crystal & space group & system & method & remark & result & measured \\
\hline
ZrSSe & - & freestanding sheet, isotropic in-plane strain of -1.6% & GLLB-SC & - & harmonic average of the effective mass of holes over crystal directions 0.240 m_e & - \\
KNa$_2$S$_3$ & Amm2 & - & PBE & - & harmonic average of the effective mass of holes over crystal directions 1.433 m_e & - \\
wurtzite MgTe & P6$_3$mc & uniaxially strained by +2% along [1$\bar{1}$00] & r2SCAN+rVV10 & - & harmonic average of the effective mass of holes over crystal directions 0.503 m_e; ΔE vs. the undeformed cell 1.516 meV/atom; uniaxial tensile stress (negative in compression) 0.745 GPa & - \\
In$_3$ScAl$_2$N$_6$ & C2 & - & rSCAN & - & harmonic average of the effective mass of holes over crystal directions 0.596 m_e & - \\
AlScBN$_3$ & Cmcm & - & r2SCAN+rVV10 & doubtful & harmonic average of the effective mass of holes over crystal directions 0.527 m_e & - \\
C & Fd-3m & -0.5% biaxial strain in the (001) plane & PBEsol+D3 & - & harmonic average of the effective mass of holes over crystal directions 0.344 m_e & C (diamond, Fd-3m): hole mass = 1.1 m_e (single crystal, 1e+16 carriers per cm³, 300 K, type IIb, p-type, optical) \\
Mg$_5$ZnP$_2$BiAs & Amm2 & - & r2SCAN+D3(BJ) & doubtful & harmonic average of the effective mass of holes over crystal directions 0.323 m_e & - \\
spinel Ni$_2$GeO$_4$ & - & +1.5% biaxial strain parallel to (001), zero out-of-plane strain & mBJ & - & harmonic average of the effective mass of holes over crystal directions 1.874 m_e; maximum spin magnetic moment on a single atom 1.787 μB & unstrained Ni2GeO4 (cubic, Fd-3m): ordered moment = 2.2 μB (for Ni, 4.2 K) \\
ordered Ga$_{0.5}$Sc$_{0.5}$N & Cm & lattice fixed to that of GaAlN$_2$ & r²SCAN & doubtful & harmonic average of the effective mass of holes over crystal directions 1.638 m_e & - \\
ordered MoS$_{1.5}$Se$_{0.5}$ & C2/m & +1.6% biaxial strain parallel to (100), zero out-of-plane strain & LDA & - & harmonic average of the effective mass of holes over crystal directions 0.706 m_e & - \\
ordered Ge$_{0.125}$Si$_{0.875}$C & P3m1 & uniaxially strained by +2% along [0001] & PBEsol & - & harmonic average of the effective mass of holes over crystal directions 0.596 m_e; ΔE vs. the undeformed cell 6.628 meV/atom; uniaxial tensile stress (negative in compression) 10.05 GPa & - \\
cubic Y$_2$O$_3$ & - & (001) plane strained biaxially by -1.2% & r²SCAN & doubtful & harmonic average of the effective mass of holes over crystal directions 3.958 m_e & - \\